At the LAK on r2SCAN geometries level, an O atom (bonded to 2 In and 1 Ga at 1.79 to 2.20 Å) in a-InGaZnO (In:Ga:Zn = 4:1:1) (undefected host, quenched structure no. 7) (remark: such values missed their lab check; a learned potential made the glass) shows a ¹⁷O C_Q of 3.71 MHz.

According to HSE06 on r2SCAN geometries, an O atom (bonded to 1 In, 1 Ga and 1 Zn; 3.24 Å from the defect) at interstitial H (charge -1; as H on metal; nearest metals Zn at 1.6 Å, Zn at 1.8 Å, Zn at 2.7 Å, Zn at 3.0 Å and Ga at 3.1 Å) in amorphous In-Ga-Zn oxide (In:Ga:Zn = 1:1:4) (remark: such values missed their lab check; a learned potential made the glass; usually not the lowest form at this charge) has a ¹⁷O C_Q of 5.00 MHz.

At the r2SCAN with semicore states level, an O atom (bonded to 1 In and 2 Ga at 1.84 to 2.20 Å) in amorphous oxide of In and Ga in the atomic ratio 1:1 (undefected host, quenched structure no. 6) (remark: such values missed their lab check; a learned potential made the glass) shows a ¹⁷O C_Q of -6.02 MHz.

At the HSE06 on r2SCAN geometries level, an O atom (bonded to 2 In, 1 Ga and 1 Zn; 3.33 Å from the defect) at an O vacancy (charge 0; the missing O was bonded to 2 Ga and 1 Zn; nearest metals Ga at 1.5 Å, Ga at 1.7 Å, Zn at 2.1 Å, Ga at 3.2 Å and In at 3.5 Å) in a-InGaZnO (In:Ga:Zn = 10:1:1) (remark: such values missed their lab check; a learned potential made the glass; it may ionize in a larger cell) shows a ¹⁷O C_Q of 4.16 MHz.

At the HSE06 on r2SCAN geometries level, an O atom (bonded to 1 In and 3 Zn; 2.78 Å from the defect) at interstitial H (charge +1; as a hydroxyl; nearest metals Zn at 2.4 Å, Zn at 2.5 Å, Zn at 2.5 Å, In at 2.6 Å and In at 2.7 Å) in a-InGaZnO (In:Ga:Zn = 5:1:3) (remark: such values missed their lab check; a learned potential made the glass; the structure isn't a minimum in HSE06; includes a lasting rearrangement of the glass) shows a ¹⁷O C_Q of -2.14 MHz.

At the HSE06 on r2SCAN geometries level, an O atom (neighbours Ga at 1.90 Å (which has 4 O), Ga at 1.90 Å (4 O), In at 2.08 Å (6 O); 2.56 Å from the defect) at an O vacancy holding one H (charge -1; as H on metal; the missing O was bonded to 1 In and 2 Ga; nearest metals Ga at 1.8 Å, Ga at 2.0 Å, In at 2.4 Å, Ga at 2.8 Å and In at 3.1 Å) in amorphous In-Ga oxide (In:Ga = 2:1) (remark: such values missed their lab check; a learned potential made the glass; it may ionize in a larger cell; metals trap two of the electrons, and in HSE06 such forms are almost never as stable as charge +1) shows a ¹⁷O C_Q of 5.23 MHz and an asymmetry ηQ of the quadrupole coupling tensor of 0.12.

At the r2SCAN with semicore states level, an O atom (bonded to 2 Ga and 1 Zn at 1.82 to 1.99 Å) in amorphous In-Ga-Zn oxide (In:Ga:Zn = 1:3:2) (defect-free, quenched sample 6) (remark: such values missed their lab check; a learned potential made the glass) shows a ¹⁷O C_Q of -4.53 MHz.

According to HSE06 on r2SCAN geometries, an O atom (bonded to 1 In, 1 Ga and 1 Zn; 3.92 Å from the defect) at interstitial H (charge +1; as a hydroxyl; nearest metals Ga at 2.5 Å, In at 2.7 Å, Ga at 2.9 Å, In at 3.1 Å and Zn at 3.1 Å) in amorphous InGaZnO4 (cooled at 3 K/ps) (remark: such values missed their lab check; a learned potential made the glass) has a ¹⁷O C_Q of 5.12 MHz.

According to HSE06 on r2SCAN geometries, an O atom (bonded to 3 In and 1 Ga; to 2 In and 1 Ga without the defect; 3.97 Å from the defect) at interstitial H (charge -1; as H on metal; nearest metals In at 1.8 Å, Ga at 2.1 Å, In at 2.7 Å, In at 2.9 Å and In at 3.3 Å) in amorphous oxide of In and Ga in the atomic ratio 3:1 (remark: such values missed their lab check; a learned potential made the glass; usually not the lowest form at this charge) has a ¹⁷O C_Q of 3.56 MHz.

According to r²SCAN, an O atom (bonded to 3 In and 1 Ga; 3.78 Å from the defect) at an O vacancy with one H 3.6 Å away (charge -1; as H on metal; the missing O was bonded to 2 In and 1 Zn; the metals nearest to the vacant site are In at 1.6 Å, In at 2.1 Å, In at 2.2 Å, Zn at 2.6 Å and Zn at 3.1 Å) in amorphous In-Ga-Zn oxide (In:Ga:Zn = 3:1:1) (remark: such values missed their lab check; a learned potential made the glass; it may ionize in a larger cell; metals trap two of the electrons, and in HSE06 such forms are almost never as stable as charge +1; the sign means little, as η is near 1) has a ¹⁷O C_Q of -2.57 MHz and an asymmetry ηQ of the quadrupole coupling tensor of 0.99.

According to LAK on r2SCAN geometries, an O atom (bonded to 2 In and 2 Zn at 2.02 to 2.22 Å) in amorphous In-Zn oxide (In:Zn = 2:1) (defect-free, quenched sample 7) (remark: such values missed their lab check; a learned potential made the glass) has a ¹⁷O C_Q of 2.23 MHz.

According to r2SCAN with semicore states, an O atom (bonded to 3 In at 2.03 to 2.09 Å) in In2O3 (amorphous) (undefected host, quenched structure no. 5) (remark: such values missed their lab check; a learned potential made the glass) has a ¹⁷O C_Q of 4.56 MHz.

According to r²SCAN, an O atom (bonded to 3 Ga; 3.95 Å from the defect) at interstitial H (charge -1; as a hydroxyl; nearest metals Zn at 2.4 Å, Ga at 2.5 Å, In at 2.6 Å, Zn at 2.7 Å and Zn at 2.7 Å) in a-InGaZnO (In:Ga:Zn = 1:4:1) (remark: such values missed their lab check; a learned potential made the glass; it may ionize in a larger cell; metals trap two of the electrons, and in HSE06 such forms are almost never as stable as charge +1) has a ¹⁷O C_Q of 4.24 MHz and an asymmetry ηQ of the quadrupole coupling tensor of 0.43.

According to LAK on r2SCAN geometries, an O atom (bonded to 5 Zn; to 4 Zn without the defect; 3.59 Å from the defect) at interstitial H (charge +1; as a hydroxyl; nearest metals Zn at 2.4 Å, Zn at 2.4 Å, Zn at 2.5 Å, Zn at 2.8 Å and Zn at 2.8 Å) in amorphous oxide of In and Zn in the atomic ratio 1:5 (remark: such values missed their lab check; a learned potential made the glass; the sign means little, as η is near 1) has a ¹⁷O C_Q of -2.55 MHz.

At the r²SCAN level, an O atom (neighbours Ga at 1.86 Å (which has 4 O), Ga at 1.98 Å (5 O), Zn at 2.01 Å (4 O), Zn at 2.18 Å (5 O); 3.94 Å from the defect) at interstitial H (charge -1; as H on metal; nearest metals Zn at 1.6 Å, Zn at 1.7 Å, Ga at 3.2 Å, Ga at 3.2 Å and Ga at 3.5 Å) in amorphous Ga-Zn oxide (Ga:Zn = 1:1) (remark: such values missed their lab check; a learned potential made the glass; usually not the lowest form at this charge; includes a lasting rearrangement of the glass; the sign means little, as η is near 1) shows a ¹⁷O C_Q of 3.06 MHz and an asymmetry ηQ of the quadrupole coupling tensor of 0.89.

According to LAK on r2SCAN geometries, an O atom (bonded to 3 Ga at 1.82 to 1.98 Å) in amorphous oxide of In and Ga in the atomic ratio 1:5 (undefected host, quenched structure no. 5) (remark: such values missed their lab check; a learned potential made the glass) has a ¹⁷O C_Q of 4.42 MHz.

At the r²SCAN level, an O atom (bonded to 2 In and 2 Zn; to 3 In and 1 Zn without the defect; 3.84 Å from the defect) at an O vacancy holding one H (charge -1; as H on metal; the missing O was bonded to 4 In; nearest metals In at 2.0 Å, In at 2.2 Å, In at 2.3 Å, In at 2.4 Å and Zn at 3.3 Å) in amorphous In-Zn oxide (In:Zn = 5:1) (remark: such values missed their lab check; a learned potential made the glass; it may ionize in a larger cell; metals trap two of the electrons, and in HSE06 such forms are almost never as stable as charge +1) shows a ¹⁷O C_Q of -2.23 MHz and an asymmetry ηQ of the quadrupole coupling tensor of 0.48.

According to HSE06 on r2SCAN geometries, an O atom (bonded to 2 In, 1 Ga and 1 Zn; to 2 In and 2 Ga without the defect; 3.01 Å from the defect) at an O vacancy holding two H (charge +2; as one H on metal and a hydroxyl; the missing O was bonded to 1 In, 1 Ga and 1 Zn; nearest metals Zn at 1.9 Å, Ga at 2.1 Å, In at 2.9 Å, Ga at 3.3 Å and Ga at 3.3 Å) in a-InGaZnO (In:Ga:Zn = 1:2:1) (remark: such values missed their lab check; a learned potential made the glass) has a ¹⁷O C_Q of 3.42 MHz.

According to r²SCAN, an O atom (bonded to 3 Ga; 2.49 Å from the defect) at interstitial H (charge -1; as a hydroxyl; nearest metals Ga at 2.3 Å, Ga at 2.5 Å, Ga at 2.7 Å, Ga at 2.8 Å and Ga at 3.0 Å) in Ga2O3 (amorphous) (remark: such values missed their lab check; a learned potential made the glass; metals trap two of the electrons; includes a lasting rearrangement of the glass) has a ¹⁷O C_Q of 4.18 MHz and an asymmetry ηQ of the quadrupole coupling tensor of 0.55.

According to r²SCAN, an O atom (bonded to 2 In and 2 Zn; 3.90 Å from the defect) at interstitial H (charge +1; as a hydroxyl; nearest metals Ga at 2.4 Å, Zn at 2.7 Å, In at 2.7 Å, Ga at 2.8 Å and In at 3.2 Å) in a-InGaZnO (In:Ga:Zn = 3:2:1) (remark: such values missed their lab check; a learned potential made the glass) has a ¹⁷O C_Q of -1.55 MHz and an asymmetry ηQ of the quadrupole coupling tensor of 0.64.

At the HSE06 on r2SCAN geometries level, an O atom (bonded to 2 In and 2 Zn; 2.93 Å from the defect) at an O vacancy holding one H (charge +1; as H on metal; the missing O was bonded to 1 In, 1 Ga and 1 Zn; nearest metals Zn at 1.9 Å, In at 2.2 Å, In at 3.0 Å, Zn at 3.1 Å and Zn at 3.1 Å) in amorphous In-Ga-Zn oxide (In:Ga:Zn = 2:1:3) (remark: such values missed their lab check; a learned potential made the glass; includes a lasting rearrangement of the glass) shows a ¹⁷O C_Q of 3.24 MHz.

According to r²SCAN, an O atom (bonded to 3 Ga; 2.68 Å from the defect) at an O vacancy with one H 3.9 Å away (charge +1; as H on metal; the missing O was bonded to 3 Ga; the metals nearest to the vacant site are Ga at 1.8 Å, Ga at 2.1 Å, Ga at 2.4 Å, Ga at 2.9 Å and Ga at 3.2 Å) in amorphous Ga-Zn oxide (Ga:Zn = 5:1) (remark: such values missed their lab check; a learned potential made the glass) has a ¹⁷O C_Q of 5.44 MHz and an asymmetry ηQ of the quadrupole coupling tensor of 0.28.

At the LAK on r2SCAN geometries level, an O atom (bonded to 2 In and 2 Zn; to 1 In and 3 Zn without the defect; 2.58 Å from the defect) at an O vacancy holding one H (charge +1; as H on metal; the missing O was bonded to 1 In and 2 Zn; nearest metals Zn at 1.9 Å, Zn at 2.0 Å, In at 2.3 Å, Zn at 2.8 Å and Zn at 3.1 Å) in a-InGaZnO (In:Ga:Zn = 5:1:6) (remark: such values missed their lab check; a learned potential made the glass; includes a lasting rearrangement of the glass) shows a ¹⁷O C_Q of -1.41 MHz.

At the HSE06 on r2SCAN geometries level, an O atom (bonded to 3 In and 1 Zn; 3.63 Å from the defect) at interstitial H (charge +1; as a hydroxyl; nearest metals Zn at 2.5 Å, In at 2.7 Å, Zn at 2.7 Å, In at 2.8 Å and In at 3.5 Å) in a-InGaZnO (In:Ga:Zn = 2:1:2) (remark: such values missed their lab check; a learned potential made the glass; includes a lasting rearrangement of the glass) shows a ¹⁷O C_Q of 2.78 MHz.